According to r²SCAN with HSE06 band edges, GaAs(110) contacted by TaC (remark: this method failed a lab check: a barrier's change between two contacts on one III–V crystal; this method failed a lab check: a barrier's change between two nitrides or other such compounds on Si or Ge) has an electron barrier of 0.172 eV and a hole barrier of 1.05 eV. At the r²SCAN+rVV10 level, CaSnF6(01-12) [R-3] grown on LaYO3(110) [Pnma] shows a work of separation of 1.35 J/m², a shortest distance across of 1.95 Å and an interface dipole of 1.32 eV. According to r2SCAN, zircon-type scandium phosphate has a formation energy of -3.2 eV/atom. According to r²SCAN+rVV10 with HSE06 band edges, the SrSn(010) [Cmcm]/InSb(110) [F-43m] interface (remark: this method failed a lab check: a barrier's change between two metals on one substrate) has an electron barrier of -0.0639 eV and a hole barrier of 0.153 eV. According to r²SCAN+rVV10, Pb(110) [Fm-3m] grown on KZnF3(110) [Pm-3m] (remark: this method failed a lab check: work of separation) has a work of separation of 0.286 J/m². At the r²SCAN with hybrid band edges level, the GaN/a-Al0.7B0.3O0.6N0.6 interface (remark: a learned potential made the glass; this method failed a lab check: barrier for electrons) shows an electron barrier of 2.47 eV. At the r²SCAN+rVV10 with HSE06 band edges level, the Sn(110) [I41/amd]/AlPO4(0001) [P3121] interface (remark: this method failed a lab check: a barrier's change between two metals on one substrate) shows an electron barrier of 2.91 eV and a hole barrier of 4.93 eV. According to r²SCAN+rVV10, IrSi(010) [Pnma] grown on Ta2C(01-11) [P-3m1], lattice match 2 has a work of separation of 3.85 J/m², a shortest distance across of 2.06 Å and a contact potential of 0.457 eV. At the r2SCAN level, LaTc2Ge2 in C2/m shows a shear modulus of 71 GPa and a Young's modulus of 179 GPa. According to HSE06+SOC, the In0.0625Al0.25Ga0.6875N–GaN heterointerface on a (0001) GaN substrate (remark: this method failed a lab check: barrier for holes) has a hole barrier from the first layer into the second of -0.144 eV. According to r²SCAN+rVV10, Im-3m Ta(110) on P-3m1 CaZn2As2(0001) has a shortest distance across of 2.59 Å and an interface dipole of 1.14 eV. At the r²SCAN+rVV10 with HSE06 band edges level, the LiPd(10-11) [P-6m2]/YFeO3(110) [Pnma] interface (remark: this method failed a lab check: a barrier's change between two metals on one substrate) shows an electron barrier of 0.913 eV and a hole barrier of 2.72 eV. At the r²SCAN+rVV10 level, Pd(111) on Sr-ended SrHfO3(010) (orthorhombic perovskite structure) (remark: this method failed a lab check: a work of adhesion's change between two substrates) shows a work of separation of 1.16 J/m², a work of adhesion (at most twice the metal's surface energy) of 1.16 J/m² and a contact angle of 113 degrees. According to r²SCAN+rVV10, Sc2Se3(001) [Fddd] grown on Ge(110) [Fd-3m] has a work of separation of 1.11 J/m², a shortest distance across of 2.51 Å and an interface dipole of -0.449 eV. According to r²SCAN+rVV10 with HSE06 band edges, Li2CeP2(0001) [P-3m1] grown on NaYS2(0001) [R-3m] has a valence offset (film less substrate) of 1.53 eV and a conduction offset (film less substrate) of -0.219 eV. At the r²SCAN+rVV10 level, Al(100) [Fm-3m] grown on BiCuS2(001) [Pnma] shows a shortest distance across of 2.38 Å and an interface dipole of -0.547 eV. According to r2SCAN, ZrCuGeSi(102) in #129 has a work function of 4.4 eV. According to r²SCAN with HSE06 band edges, InAlAs2(110) contacted by NiSi2 (remark: this method failed a lab check: a barrier's change between two contacts on one III–V crystal; this method failed a lab check: a barrier's change between two nitrides or other such compounds on Si or Ge) has an electron barrier of 0.606 eV and a hole barrier of 0.754 eV. At the r²SCAN with HSE06 band edges level, In2AsP(110) contacted by Rh (remark: this method failed a lab check: a barrier's change between two contacts on one III–V crystal; this method failed a lab check: a barrier's change between two nitrides or other such compounds on Si or Ge) shows an electron barrier of 0.0406 eV and a hole barrier of 0.710 eV. According to r²SCAN+rVV10 with HSE06 band edges, the TiC(100) [Fm-3m]/CaMg2As2(0001) [P-3m1] interface (remark: this method failed a lab check: a barrier's change between two metals on one substrate) has an electron barrier of 0.371 eV and a hole barrier of 1.47 eV. According to HSE06, GaGeO3 in #162 (remark: or more) has a least vertical distance from the electrons' band to the next, near its edge, in HSE06 of 3 eV. At the r²SCAN+rVV10 with HSE06 band edges level, R-3m Y2C(0001) on F-43m BN(110) (remark: this method failed a lab check: a barrier's change between two metals on one substrate) shows an electron barrier of 2.20 eV and a hole barrier of 3.59 eV. According to r²SCAN+rVV10 with HSE06 band edges, Gd3BiO3(20-1) [C2/m] grown on CaAl4O7(110) [C2/c] (remark: 4f levels left out) has a valence offset (film less substrate) of 4.76 eV and a conduction offset (film less substrate) of -0.501 eV. At the r2SCAN level, Hf3Ta on a-SiO2 (remark: a learned potential made the glass) shows an effective work function of 3.71 eV, a work function of the parted electrode of 3.43 eV and a unrelaxed work of separation of 3.55 J/m².